Calculated properties

With GGA-PBEsol, we obtain for Eu2SrIrO6 (space group Fm-3m) (remark: doubtful) an electronic density of states near the Fermi level (within about 0.2 eV) of 1.537 states/eV per atom and a spin polarisation in the vicinity of the Fermi level of 51.30 %.
Calculations on ZrGeO4 (space group Cmmm) (uniaxial strain ∥ [100]: +3%) with GGA-PBEsol yield an E_strained − E_unstrained of 9.584 meV per atom and a σ (uniaxial, tension positive) of 9.408 GPa.